First-principles data

compound & symmetry & method & result \\
\hline
SrRh$_2$GaGe & P4/nmm & r2SCAN meta-GGA & ⟨q$_{Bader}$⟩(Sr) 1.39 e; ⟨q$_{Bader}$⟩(Rh) -0.84 e; ⟨q$_{Bader}$⟩(Ga) 0.29 e; ⟨q$_{Bader}$⟩(Ge) 0.01 e \\
SrCa2TeO6 & R-3 & r2SCAN meta-GGA & ⟨q$_{Bader}$⟩(Sr) 1.61 e; ⟨q$_{Bader}$⟩(Ca) 1.61 e; ⟨q$_{Bader}$⟩(Te) 3.43 e; ⟨q$_{Bader}$⟩(O) -1.38 e \\
IBr$_3$Cl$_2$ & C2/c & r²SCAN+rVV10 & ⟨q$_{Bader}$⟩(I) 0.48 e; ⟨q$_{Bader}$⟩(Br) 0.03 e; ⟨q$_{Bader}$⟩(Cl) -0.29 e \\
Er2Te5O13 & P-1 & r²SCAN+rVV10 & ⟨q$_{Bader}$⟩(Er) 2.28 e; ⟨q$_{Bader}$⟩(Te) 2.41 e; ⟨q$_{Bader}$⟩(O) -1.28 e \\
CsNaSiS$_3$ & P-1 & r²SCAN+rVV10 & ⟨q$_{Bader}$⟩(Cs) 0.82 e; ⟨q$_{Bader}$⟩(Na) 0.86 e; ⟨q$_{Bader}$⟩(Si) 2.69 e; ⟨q$_{Bader}$⟩(S) -1.46 e \\
Fr5I4Cl & Immm & r²SCAN+rVV10 & ⟨q$_{Bader}$⟩(Fr) 0.83 e; ⟨q$_{Bader}$⟩(I) -0.82 e; ⟨q$_{Bader}$⟩(Cl) -0.87 e \\
Co$_2$NiZn$_8$ & Immm & r2SCAN meta-GGA & ⟨q$_{Bader}$⟩(Co) -0.16 e; ⟨q$_{Bader}$⟩(Ni) -0.35 e; ⟨q$_{Bader}$⟩(Zn) 0.08 e \\
Zr$_2$Fe$_{12}$As$_7$ & Pm & r2SCAN meta-GGA & ⟨q$_{Bader}$⟩(Zr) 1.59 e; ⟨q$_{Bader}$⟩(Fe) 0.38 e; ⟨q$_{Bader}$⟩(As) -1.11 e \\